DFT results

rev-vdW-DF2//r2SCAN+rVV10 run on a-SiO₂ surface, OH coverage 4.1 nm⁻², etch step (*O)SiF3 + HF(g) + HF(g) → *OH + HF(g) + SiF4(g) (HF breaking the last Si-O back bond, with a second HF as the proton's relay; once the site has reacted with 2 HF), initial bond lengths at one Si site: Si–F 1.56, 1.57, 1.57 Å, Si–O 1.60 Å, cell area 1.45 nm² (remark: not checked against measurements; one patch of a glass that a learned potential made; one site of one small amorphous model; the surface is metastable, as it has a lower form) finished: E_coads of both molecules before reaction (negative if bound) = -0.91 eV, E_rxn, isolated reactants to isolated products = -0.07 eV, ΔE_rxn (separated reactants → separated products, most favourable site found) = -0.26 eV, final-state energy before desorption, relative to the separated reactants = -0.79 eV
rev-vdW-DF2//r2SCAN+rVV10 run on (111)-oriented silicon in which every top surface atom carries one H atom, etch step (*Si)SiH2F + HF(g) + H2O(g) → *SiH + H2O(g) + SiH2F2(g) (HF breaking the last Si-Si back bond, with H2O as the proton's relay), computational cell spanning 1.15 nm² in the surface plane (remark: not checked against measurements) finished: E_coads (both molecules before reaction, negative when bound) = -0.77 eV, E(separated products) − E(separated reactants) = -1.15 eV, adsorbed product complex energy with respect to the isolated reactants = -1.53 eV, E_des (both gaseous products together) = 0.38 eV
ωB97M-V//r2SCAN+rVV10 with a CCSD(T) cluster correction run on β-Si₃N₄(0001) passivated by 6.0 NH₂ and 6.0 NH per nm², etch step (*N)2(*NH)SiF + H2O(g) + H2O(g) → (*N)2SiF(OH)···*NH2 + H2O(g) (H2O adding across the Si-N back bond (to *NH), with a second H2O as the proton's relay), simulation cell with a 1.50 nm² cross-section parallel to the surface (remark: not checked against measurements) finished: E_coads of both molecules before reaction (negative if bound) = -0.88 eV, E_rxn, isolated reactants to isolated products = 0.68 eV, final-state energy before desorption, relative to the separated reactants = 0.32 eV, energy to desorb the gaseous product = 0.36 eV
HSE06-D3(BJ)//r2SCAN+rVV10 run on slab of Si₀.₅Ge₀.₅(100) with OH and H bonded to the Si and Ge atoms of each dimer, respectively, on alternating sides of the row, etch step (*Ge)(*GeH)(*Si)Si(OH) + HF(g) + HF(g) → (*Ge)(*Si)SiF(OH) + *GeH2 + HF(g) (HF breaking the Si-Ge dimer bond, with a second HF as the proton's relay), silicon atom with starting bonds of 1.66 Å to oxygen, 2.36 Å to silicon and 2.40 and 2.46 Å to germanium, losing the 2.46 Å bond, 1.22 nm² simulation cell (remark: not checked against measurements; one random arrangement of the alloy) finished: E_coads (both molecules before reaction, negative when bound) = -1.14 eV, E(separated products) − E(separated reactants) = -1.28 eV, reaction energy ΔE at the most favourable site found (isolated reactants to isolated products) = -1.37 eV, adsorbed product complex energy with respect to the isolated reactants = -1.73 eV, E_des of the gaseous product = 0.45 eV